Formula	Space group	Case	Functional	Result
Mg2Cd3Zn3S8 (magnesium cadmium zinc sulfide)	Pm, monoclinic	neutral interstitial fluorine atom, 32-atom cell, from the pure elements	r2SCAN+D3(BJ)	defect formation enthalpy ΔHf -2.32 eV
Y3Rh2	R-3	neutral N interstitial, 30-atom cell	r²SCAN	density of states within about 0.4 eV of the Fermi energy 0.572 states/eV per atom